With detailed balance with unit sticking on optB88-vdW//rev-vdW-DF2, we obtain for adsorbed cyclo[CHCHCHCHCHCHCHCH] on η2-phase CuAl(001) with Al/Cu termination (lattice axes ordered b < c < a) (remark: the same calculation in rev-vdW-DF2 missed its lab check on binding energies) a lg(k_des/s⁻¹) at T = 200 °C of -8.8, a lg(k_des/s⁻¹) at T = 300 °C of -4.2 and a lg(k_des/s⁻¹) at T = 400 °C of -1.0.

Calculations on the reaction Ru(cymene)(tmm)* → Ru(cymene)* + tmm* on Ru(0001) precovered with 5.0 O per nm² (1.59 nm² cell, cymene: p-cymene, tmm: trimethylenemethane) with optB88-vdW//rev-vdW-DF2 (remark: the same calculation in rev-vdW-DF2 missed its lab check on clean surfaces' barriers; the path may rise further; any barrier to entering the layer is left out; only an estimate, as no saddle converged) yield an apparent activation barrier, referenced to the gas-phase reactant of -0.27 eV.

Calculations on a Ga atom (bonded to 4 O; 3.83 Å from the defect) at an O vacancy with one H 2.2 Å away (charge -1; as H on metal; the missing O was bonded to 2 Ga and 1 Zn; the metals nearest to the vacant site are Ga at 1.6 Å, Ga at 1.7 Å, Zn at 2.4 Å, Ga at 3.0 Å and Ga at 3.1 Å) in amorphous ternary oxide containing gallium and zinc in a mole ratio of 5 to 1 with r²SCAN (remark: not checked against measurements; a learned potential made the glass; metals trap two of the electrons; without the cell's charged background, about 0.2 eV higher per unit of positive charge; with the core hole its sign may differ) yield a Ga 1s binding energy shift in the initial-state approximation, relative to the Ga mean in the pristine film of -0.09 eV and an initial-state contribution to the Ga 1s binding energy shift, referenced to the same atom with no defect present of -0.26 eV.

Calculations on a Ga atom (neighbours O at 1.78, 1.80, 1.87 and 1.90 Å; nearest metal Ga at 2.99 Å; 2.41 Å from the defect) at interstitial H (charge +1; as a hydroxyl; nearest metals Ga at 2.4 Å, Ga at 2.4 Å, Ga at 2.8 Å, Ga at 3.0 Å and Ga at 3.3 Å) in non-crystalline Ga2O3 with HSE06 on r2SCAN geometries (remark: such values missed their lab check; a learned potential made the glass) yield a ⁷¹Ga QCC (C_Q) of 25.4 MHz and an asymmetry parameter η of the electric field gradient tensor of 0.64.

Calculations on a Ga atom (bonded to 4 O; 2.90 Å from the defect) at an O vacancy holding two H (charge 0; as two H on metals; the missing O was bonded to 1 In and 2 Ga; nearest metals Ga at 1.6 Å, Ga at 2.1 Å, In at 2.4 Å, Ga at 3.2 Å and Ga at 3.6 Å) in amorphous In-Ga oxide (In:Ga = 1:5) with r²SCAN (remark: not checked against measurements; a learned potential made the glass; with the core hole its sign may differ) yield a Ga 1s binding energy shift in the initial-state approximation, relative to the Ga mean in the pristine film of -0.19 eV and an initial-state contribution to the Ga 1s binding energy shift, referenced to the same atom with no defect present of 0.02 eV.

With r2SCAN+rVV10, we obtain for the etch step *OH + *OH → *O + H2O(g) (H2O forming from OH and a neighbouring OH; once the site has reacted with 2 HBr) on bare C-type (bixbyite) Y2O3(111) (1.94 nm² surface cell) (remark: not checked against measurements; a better way to the gas may need less; the initial surface may have a lower form; the saddle may be that of another motion) an overall activation energy (maximum energy rise from any state to any later state, desorption included) of 3.55 eV.

Calculations on an O atom (bonded to C and Si) of intact adsorbed SiPh(OMe)3 on amorphous Al2O3 with 7.2 OH per nm² (coverage 0.45 per nm²) with r2SCAN ΔSCF on r2SCAN+rVV10 geometries (remark: not checked against measurements; one small patch, and a learned potential made the glass; the surface is metastable, as it has a lower form) yield a core-level O 1s binding-energy shift (relative to O bonded to C and Si in gaseous SiPh(OMe)3) of 0.16 eV, an initial-state part of the O 1s shift (relative to O bonded to C and Si in gaseous SiPh(OMe)3) of 0.84 eV and a final-state (screening) part of the O 1s shift (relative to O bonded to C and Si in gaseous SiPh(OMe)3) of -0.68 eV.

With r2SCAN ΔSCF, we obtain for an O atom (neighbours Ga at 1.84 Å (which has 4 O), Ga at 1.97 Å (5 O), Zn at 2.03 Å (5 O), In at 2.64 Å (5 O); 2.25 Å from the defect) at an O vacancy (charge +2; the missing O was bonded to 1 In and 2 Ga; nearest metals Ga at 2.0 Å, In at 2.6 Å, Zn at 2.8 Å, Ga at 2.8 Å and Ga at 3.2 Å) in low-density a-InGaZnO4 model with ρ = 5.24 g·cm⁻³ (remark: not checked against measurements; a learned potential made the glass; includes a lasting rearrangement of the glass; without the cell's charged background, about 0.2 eV higher per unit of positive charge) an oxygen 1s core-level binding energy minus its mean value in the film without defects of -0.13 eV.

With r²SCAN, we obtain for an O atom (bonded to 1 Ga and 2 Zn; to 2 Ga and 2 Zn without the defect; 3.14 Å from the defect) at interstitial H (charge -1; as a hydroxyl; nearest metals Zn at 2.4 Å, Zn at 2.5 Å, Zn at 2.6 Å, Zn at 2.6 Å and Ga at 3.2 Å) in amorphous ternary oxide containing gallium and zinc in a mole ratio of 1 to 2 (remark: such values missed their lab check; a learned potential made the glass; metals trap two of the electrons, and in HSE06 such forms are almost never as stable as charge +1; includes a lasting rearrangement of the glass) a ¹⁷O quadrupole coupling C_Q (eQV_zz/h) of 4.57 MHz and an asymmetry parameter η of the electric field gradient tensor of 0.25.

With LAK on r2SCAN geometries, we obtain for an O atom (neighbours Zn at 1.97 Å (which has 4 O), Zn at 2.03 Å (4 O), Zn at 2.03 Å (4 O), Zn at 2.12 Å (4 O); 2.58 Å from the defect) at interstitial H (charge -1; as H on metal; nearest metals Zn at 1.5 Å, Zn at 2.0 Å, Zn at 2.7 Å, Zn at 2.8 Å and Zn at 3.0 Å) in amorphous ternary oxide containing gallium and zinc in a mole ratio of 1 to 5 (remark: such values missed their lab check; a learned potential made the glass; usually not the lowest form at this charge) a ¹⁷O quadrupole coupling C_Q (eQV_zz/h) of 4.25 MHz and an asymmetry parameter η of the electric field gradient tensor of 0.30.

Calculations on one Nb atom on suspended single-layer 1H-WS2 with a pair of neighbouring V_S in the upper face with HSE06+rVV10 on r2SCAN+rVV10 geometries (remark: the same calculation in r2SCAN+rVV10 missed its lab check) yield an adsorption energy at the most stable site, relative to the isolated atom (positive = bound) of 5.93 eV, a saddle-point energy for permeation relative to the free atom of -1.68 eV, an energy of the lowest-energy site referenced to the adatom on the pristine sheet of -3.83 eV and an energy difference between the penetration transition state and an adatom on the pristine sheet, positive if the transition state is higher of 0.42 eV.

Calculations on atomic Cl adsorbed on Si-terminated NiSi2(111) precovered with 9.5 Cl per nm² (surface cell area 1.15 nm²) with r2SCAN+rVV10//rev-vdW-DF2 (remark: the same calculation in rev-vdW-DF2 missed its lab check on clean surfaces; the surface itself rearranges) yield an adsorption energy ΔE_ads (exothermic negative) of -2.45 eV and an E_ads − E_ads(clean surface), positive if weaker of 1.22 eV.

With harmonic transition-state theory on optB88-vdW//rev-vdW-DF2, we obtain for scission of surface-bound RhCl(PF3)2 into surface-bound RhCl(PF3) and PF3 on Rh(211) predosed with B to 11.2 atoms/nm² (surface cell area 1.78 nm²) (remark: the same calculation in rev-vdW-DF2 missed its lab check on clean surfaces' barriers; the surface itself rearranges; may be too fast, as any rise to the separated fragments isn't counted) a log10 of the reaction probability per incident gas molecule at 300 °C of 0.0.

With r2SCAN on r2SCAN+rVV10 geometries, we obtain for intact adsorbed Al(OEt)3 on hydroxylated α-cristobalite SiO2(101) (single silanols, 4.9 OH/nm²) (θ = 0.61 nm⁻²) a ΔE_vac (adsorbate-covered minus adsorbate-free surface) of -0.19 eV.

Calculations on Al on Bi's site in rhombohedral Bi2Se3 in R-3m (with the pure elements as reservoirs) with r2SCAN+rVV10 with HSE06 band edges (remark: not checked against measurements) yield an E_form (EF at midgap) of -0.83 eV and a ground-state defect charge for EF − EV = Eg/2 of 0.00 e.

Calculations on an O atom (bonded to 2 In and 2 Zn; to 1 In and 2 Zn without the defect; 3.14 Å from the defect) at an O vacancy holding one H (charge -1; as H on metal; the missing O was bonded to 1 In, 1 Ga and 2 Zn; nearest metals Ga at 2.0 Å, Zn at 2.1 Å, Zn at 2.1 Å, In at 2.5 Å and Ga at 3.3 Å) in amorphous phase of In-Ga-Zn-O with 3:1:2 cation stoichiometry with LAK on r2SCAN geometries (remark: such values missed their lab check; a learned potential made the glass; it may ionize in a larger cell; metals trap two of the electrons, and in HSE06 such forms are almost never as stable as charge +1) yield a ¹⁷O quadrupole coupling C_Q (eQV_zz/h) of 2.74 MHz.